DFT results

With DD-RSH-CAM, we obtain for a P substitutional on Cu in stannite-type Cu2ZnGeS4 (1 in 10) a calculated widest gap near the Fermi level of 1.605 eV and a calculated gap between filled and empty levels of 1.605 eV. Measurements on undoped Cu2ZnGeS4 (stannite, I-42m) find a band gap of 2.25 eV (300 K, direct). With DD-r²SCANH, we obtain for a Sn substitutional on Ga (site 1 of 8) in Ga8TeSe4S3 [P3m1] (1 in 24) (remark: doubtful) a calculated widest gap near the Fermi level of 0.769 eV, a calculated gap between filled and empty levels of 0.769 eV, a net spin moment of the cell of 1 μB and a largest spin moment on one atom of 0.189 μB.